DFT results

PBEsol gives a single Mo adatom on Ru(10-10) a distance to the closest Ru atom at the energetically most favorable site of 2.43 angstrom, an adsorption height at the most stable site, measured from the clean surface's topmost atom of 1.37 angstrom, a net atomic charge from Bader analysis at the most stable site of 0.49 e and an adatom spin moment magnitude (Hirshfeld) at the preferred adsorption site of 0.00 Bohr magnetons.